Simulation summary

formula & space group & method & volume [Å³/atom] \\
\hline
ZrTa5C2 & P21/m & DFT (r2SCAN) & 16 \\
NiSi2Se5F & Cmmm & r²SCAN+rVV10 & 24 \\
Mn2WO7 & P21/c & r²SCAN+U+rVV10 & 10 \\
NbRuWTe6 & P21 & r²SCAN+rVV10 & 27 \\
K2NaMnH6 & Fm-3m & DFT (r2SCAN) & 14 \\
CdSn2As2 & C2 & r²SCAN+rVV10 & 29 \\
CuPd2F6 & P21/c & DFT (r2SCAN) & 13 \\
TaV2In & R-3m & DFT (r2SCAN) & 17 \\
Ni2InGaO5 & P21/m & r²SCAN+U & 11 \\
Ba3HfSe5 & P-1 & DFT (r2SCAN) & 33 \\
VSi17N24 & Pm & DFT (r2SCAN) & 11 \\
MgHfTa2N4 & Pmma & DFT (r2SCAN) & 11 \\